Compound, System, Method, Remark, Result
a-SiO₂ slab with 4.1 surface OH per nm², "reaction [C6H4N3]* + Hf(NMe2)4 → NMe2* + [C6H4N3]Hf(NMe2)3 (Hf(NMe2)4 = tetrakis(dimethylamido)hafnium) at a full inhibitor layer of benzotriazole (bound by benzotriazole + OH* → C6H4N3* + H2O; 2.1 per nm²), surface cell area 1.45 nm²", HSE06-D3(BJ)//r2SCAN+rVV10, not checked against measurements; one patch of a glass that a learned potential made; the slab has a lower form, "reaction energy from the separated reactants to the adsorbed products -1.77 eV; overall reaction energy, separated reactants to separated products -0.44 eV"
gaseous Al(allyl)3, name: tris(allyl)aluminium, binary-encounter-Bethe (BEB) theory on Hartree-Fock orbitals with an ωB97M-V threshold, not checked against measurements, Maxwell-averaged electron ionisation rate coefficient ⟨σv⟩ at Te = 2 eV 9.7e-16 m³/s; Maxwell-averaged electron ionisation rate coefficient ⟨σv⟩ at Te = 3 eV 6.5e-15 m³/s; Maxwell-averaged electron ionisation rate coefficient ⟨σv⟩ at Te = 5 eV 3.7e-14 m³/s; Maxwell-averaged electron ionisation rate coefficient ⟨σv⟩ at Te = 10 eV 1.8e-13 m³/s
"TiN(111) terminated by a full O overlayer where the next N plane would sit, with one H per three O", "inhibitor layer of butylphosphonic acid (bound by BuPO3H2 → BuPO3H2*), inhibitor coverage 0.6 nm⁻² (molecules), 1.62 nm² cell", r2SCAN+rVV10, -, fraction of surface area covered by the molecules' vdW spheres 0.25; diameter of the largest pinhole in the layer 8.9 Å; mean top-atom height of the adsorbed molecules above the surface 4.7 Å
"cleavage of hydrogen from surface-bound CHNH, with CNH and H both staying adsorbed, on tetragonal MoSi₂(112) terminated by silicon", -, optB88-vdW//rev-vdW-DF2, not checked against measurements, "reaction energy relative to isolated adsorbed species, without coadsorbate interactions -0.11 eV"
Zn_i in amorphous MgAl₂O₄, "charge state q = 0, lowest-energy site per supercell, averaged over supercells", r2SCAN+rVV10 on r2SCAN geometries, not checked against measurements; a learned potential made the glass, formation energy in the Zn-rich limit (bulk Zn reference) 1.90 eV; solution energy referenced to the isolated Zn atom 0.22 eV
CH₃CO surface species on a CoSi₂(111) slab with silicon termination, -, RPBE//rev-vdW-DF2, the same calculation in rev-vdW-DF2 missed its lab check, "reaction energy to form it from the gases CH₄, H₂O and H₂ 2.51 eV"
amorphous In-Ga-Zn-O (In:Ga:Zn = 1:3:2), "Zn atom (bonded to 6 O; to 4 O without the defect; 3.99 Å from the defect) at an O vacancy (charge +2; the missing O was bonded to 3 Ga; nearest metals Ga at 1.7 Å, Ga at 1.9 Å, Zn at 3.1 Å, Zn at 3.3 Å and Ga at 3.4 Å)", r2SCAN meta-GGA, "not checked against measurements; a learned potential made the glass; includes a lasting rearrangement of the glass; without the cell's charged background, about 0.2 eV higher per unit of positive charge; with the core hole its sign may differ", "initial-state ΔBE(Zn 1s) vs. the Zn mean in the defect-free film 0.56 eV; initial-state contribution to the Zn 1s binding energy shift, referenced to the same atom with no defect present 0.01 eV"
amorphous InGaZnO₄ surface with OH at an areal density of 6.9 nm⁻², "Cl atom (in ClHSi; bonded to Si; accepting an H bond from O) of the adsorbed product of the step O-H* + O-SiHCl2* → (O)2SiHCl* + HCl (earlier: SiHCl3 binds at O-H and loses Cl as HCl), coverage 0.86 × 10¹⁴ cm⁻²", PBEsol ΔSCF on r2SCAN+rVV10 geometries, "not checked against measurements; one small patch, and a learned potential made the glass; the surface is metastable, as it has a lower form; the product may have lower forms", Cl 2p3/2 XPS chemical shift referenced to the Cl atom bonded to Si in the free SiHCl₃ molecule -2.16 eV
the gas-phase oxidative addition PtCl2(CO) + HCl → PtHCl3(CO), -, r2SCAN-D4//ωB97X-D3(BJ), the same calculation in ωB97M-V missed its lab check on activation energies, enthalpy barrier at 298 K with respect to the free reactants on the singlet potential energy surface -6.6 kJ/mol
2-atom Ag cluster on the bare GaN(10-10) surface, "lowest-lying isomer found, unreacted with the support", DFT (PBEsol), the same calculation in r2SCAN+rVV10 missed its lab check, "energy gain per atom on clustering of isolated adatoms (positive if clustering is favorable) 0.59 eV; energy cost of splitting off one atom as an isolated adatom 1.18 eV; formation energy per atom relative to the bulk metal 0.95 eV; per-atom atomisation energy of the adsorbed cluster into gas-phase atoms, leaving the clean slab 2.14 eV"
gaseous PdCl2(PMe3), name: dichloro(trimethylphosphine)palladium, ωB97M-V//ωB97X-D3(BJ), not checked against measurements, ionisation energy (vertical) 8.87 eV; AIE 8.67 eV; EA_vert 1.41 eV; adiabatic electron affinity (AEA) 2.05 eV; anion VDE 2.58 eV
gaseous Si(vinyl)2, name: divinylsilicon, ωB97M-V//ωB97X-D3(BJ), -, Si 3p character of the orbital vacated on vertical ionization 50 %; Si 3s character of the orbital vacated on vertical ionization 26 %; C 2p character of the orbital vacated on vertical ionization 12 %; H 1s character of the orbital vacated on vertical ionization 7 %; RMS radius of the vertically ionized orbital 1.7 Å
"Ru(0001), with a full layer of H in fcc hollows", "C atom (in C4HF6; bonded to 3 F and C) of reacted hexafluorobutadiene (turned into C4HF6 (with H from the slab, on Ru)), coverage 0.99 per nm²", r2SCAN ΔSCF on r2SCAN+rVV10 geometries, not checked against measurements; other products may be lower, binding-energy shift ΔEB of the C 1s level from that of C bound to 2 F and one C in gaseous C₄F₆ after addition of the adsorbate-free surface's work function φ 0.14 eV; initial-state component of the C 1s binding-energy shift with respect to C bonded to 2 F and another C in the free C₄F₆ molecule (vacuum-referenced by adding the adsorbate-free surface's work function) 1.47 eV; C 1s final-state shift vs. C bonded to 2 F and one C in gas-phase C₄F₆ after addition of the adsorbate-free substrate's work function -1.33 eV
a shorted capacitor of tetragonal (P4mm) PbTiO3 (001) between SrO-ended SrRuO3(001) electrodes, "21 cation planes thick, ending in TiO2, cubic perovskite SrRuO3 strained to fit the film, abrupt single-domain model, at the interface that the polarization points toward", r2SCAN+rVV10, not checked against measurements, Ti(film)–Sr(electrode) contacts per unit interface area 26.6 per nm²; minimum distance between Ti in the film and Sr in the electrode 3.42 Å; mean contact distance d(Ti_film–Sr_electrode) 3.42 Å; Pb(film)–Sr(electrode) contacts per unit interface area 6.6 per nm²; minimum distance between Pb in the film and Sr in the electrode 3.98 Å; mean contact distance d(Pb_film–Sr_electrode) 3.98 Å
polar orthorhombic (Pca21) HfO2 with Gd on 12.5% of the cation sites and compensating vacancies on 3.12% of the O sites, "(001) film at +2% biaxial strain, one quasi-random Hf28Gd4O62 cell, single domain, axis 1 the long one and 3 along the polarization as counted from fluorite", r2SCAN+rVV10, -, clamped-ion e33 0.46 C m⁻²; internal-strain part of the piezoelectric stress constant e33 -2.72 C m⁻²; clamped-ion elastic modulus C33 406 GPa
dissociative ionization of gaseous CF₃CHFCHF₂ into CF₃CHFCHF + F⁺ + 2 e⁻ by electron impact, "parent molecule: 1,1,1,2,3,3-hexafluoropropane", r2SCAN-D4//ωB97X-D3(BJ), -, minimum energy thermochemically required for the reaction at 0 K 22.33 eV
RhF₃(ads) on Rh(111), -, optB88-vdW//rev-vdW-DF2, "the same calculation in rev-vdW-DF2 missed its lab check on binding energies; some starts fell apart, so it may be short-lived", "adsorption Gibbs free energy ΔG_ads(T, p) at T = 200 °C and p = 10 Pa, harmonic approximation -2.36 eV; adsorption Gibbs free energy ΔG_ads(T, p) at T = 300 °C and p = 10 Pa, harmonic approximation -2.08 eV; adsorption Gibbs free energy ΔG_ads(T, p) at T = 400 °C and p = 10 Pa, harmonic approximation -1.81 eV"
gas-phase dissociative electron attachment e⁻ + Ru(CO)2(CNMe) → Ru(CO)2 + CNMe⁻ (as loosely held pieces), CNMe: methyl isocyanide, ωB97M-V//ωB97X-D3(BJ), not checked against measurements, minimum energy thermochemically required for the reaction at 0 K 2.00 eV
gaseous InHFCl, name: chlorofluorohydridoindium, CCSD(T)//ωB97X-D3(BJ), not checked against measurements, ionisation energy (vertical) 11.71 eV; AIE 11.00 eV; EA_vert 0.32 eV; adiabatic electron affinity (AEA) 1.60 eV; anion VDE 2.66 eV
Mn solute at the Σ5(210)[001] STGB in fcc Cu, "Cu-site substitution, d = 1.7 Å from the GB plane, GB area per solute 0.86 nm²", r2SCAN meta-GGA, this method missed its lab check, segregation energy from substitutional solution in bulk copper (negative when the solute is bound) -0.21 eV
non-crystalline Ga-Zn oxide of metal composition Ga:Zn = 1:5, "Zn atom (bonded to 4 O at 1.88 to 2.07 Å), defect-free quenched configuration #2", HSE06 on r2SCAN geometries, such values missed their lab check; a learned potential made the glass, ⁶⁷Zn quadrupole coupling C_Q (eQV_zz/h) -16.9 MHz
an O vacancy near the interface of amorphous SiO2 on amorphous InGaZnO4, "5.9 Å into the amorphous SiO2 from interface 2, total charge 0, reaction: Si-Si + HF → Si-F + H-Si", r2SCAN + transition-state theory with a kT/h prefactor, one path at one site in one model; may include a change elsewhere in the stack; not checked against measurements, base-10 logarithm of the reverse rate constant (s⁻¹) including zero-point energy at 125 °C -11.8; base-10 logarithm of the reverse rate constant (s⁻¹) including zero-point energy at 400 °C -1.5
the aqueous cleavage of the Si-Br bond of SiH(SiH3)2-Br (a cluster model of silicon after a halogen's etch) by acid hydrolysis with H3O⁺, "3 further explicit waters, etchant at 1 mol/L, associative path", ωB97M-V/C-PCM//B3LYP-D4, "this method missed its lab check; the change with temperature is unreliable; probably too high, as the hydronium must stay beside the bond", common logarithm of the transition-state theory (TST) rate per bond per second in 1 molar etchant at 80 °C 0.7; common logarithm of the transition-state theory (TST) rate per bond per second in 1 molar etchant at 160 °C 1.0
bare β-Ga2O3(010), "Cl atom (bonded to 2 Ga of the surface) of the adsorbed product of the step HfCl4 → HfCl3* + Cl*, coverage 0.73 per nm²", HSE06 ΔSCF on r2SCAN+rVV10 geometries, "not checked against measurements; the surface is metastable, as it has a lower form; the product may have lower forms", Cl 2p3/2 XPS chemical shift referenced to the Cl atom bonded to Hf in the free HfCl₄ molecule -0.74 eV